According to DFT-r2SCAN, Sc2AuSi2 (#12) (remark: metallic, and in good metals electrons carry most of the heat) has a bulk over shear modulus of 1.90, a longitudinal sound speed of 5.61 km/s, a transverse sound speed of 3.12 km/s, a mean sound speed of 3.47 km/s, a Debye temperature of 396 K and a minimum lattice thermal conductivity of 0.97 W/(m K).

At the DFT-r2SCAN level, AgPt2Te3 (P-3m1) (remark: metallic, and in good metals electrons carry most of the heat) shows a bulk over shear modulus of 2.62, a longitudinal sound speed of 2.81 km/s, a transverse sound speed of 1.41 km/s, a mean sound speed of 1.59 km/s, a Debye temperature of 162 K and a minimum lattice thermal conductivity of 0.37 W/(m K).